{"compound": "clean MgO(100)", "system": "surface Mg atom (bonded to 5 O, and to Cl of the adsorbate; 0.1 Å above the adsorbate-free surface's top heavy atom; one of 4 alike) beside intact adsorbed TaCl5, adsorbed at a surface density of 0.71 × 10¹⁴ per cm²", "method": "PBEsol ΔSCF on r2SCAN+rVV10 geometries", "remark": "its lab check passed, but had no case like this; a bond of the surface opens", "ΔE_B(Mg 2p3/2) relative to the substrate line [eV]": 0.80}
{"compound": "dimerized (100) surface of Si0.5Ge0.5 with (2×1) periodicity and one chlorine atom adsorbed on each dimer atom", "system": "Mg atom (in C5H5Mg; bonded to 5 C, and to 2 Cl of the surface) of reacted MgCp2 (turned into C10H10ClMg (with Cl from the slab, on Cl and Si)), adsorbed at a surface density of 0.82 × 10¹⁴ per cm²", "method": "HSE06 ΔSCF on r2SCAN+rVV10 geometries", "remark": "not checked against measurements; one random arrangement of the alloy; other products may be lower", "Mg 2p3/2 core-level shift vs. Mg bonded to 10 C in gas-phase magnesocene [eV]": -0.32}